First-principles data

hexagonal AuRhSe2 [P6_3/mmc] | r2SCAN | C33: 277.5 GPa | C44: 12.63 GPa | Voigt-Reuss-Hill Poisson ratio ν_VRH: 0.369 | polycrystalline P-wave velocity: 3.894 km s⁻¹ | isotropic aggregate VS: 1.775 km s⁻¹ | Debye temperature ΘD from the average sound velocity: 212.6 K
tetragonal Rb2LiAuH6 [I4/mmm] | r2SCAN | C33: 26.60 GPa | C44: 12.87 GPa | Voigt-Reuss-Hill Poisson ratio ν_VRH: 0.199 | polycrystalline P-wave velocity: 2.795 km s⁻¹ | isotropic aggregate VS: 1.714 km s⁻¹ | Debye temperature ΘD from the average sound velocity: 223.5 K